* a-HfO₂ (6.7 OH/nm²), reaction O-H* + GaCl3 → O-GaCl2* + HCl at a full inhibitor layer of aniline (bound by aniline + OH* → C6H6N* + H2O; 4.2 per nm²), less one molecule per cell,, supercell area of 1.19 nm²: r2SCAN+rVV10 (remark: not checked against measurements; one patch of a glass that a learned potential made) transition-state level, with the zero of energy at the separated reactants -0.61 eV, activation energy from the adsorbed state 0.58 eV, shift of the transition-state energy by the inhibitor, inhibited less uninhibited surface, each at its best site 0.60 eV, energy of the adsorbed products relative to the separated reactants -1.00 eV, reaction energy from the separated reactants to the separated products -0.66 eV